Compound	Case	Theory	Remark	Dissolution energy (referenced to the free gas, negative if favorable) [eV]
densified amorphous SiO2	one H2O molecule, at one cell's lowest site, centred 2.65 Å from the nearest atom of the undisturbed glass, closest contact H to O 1.98 Å	PBE0-D3(BJ) on r²SCAN+rVV10 geometries	not checked against measurements; the glass is a bond-switching model	-0.23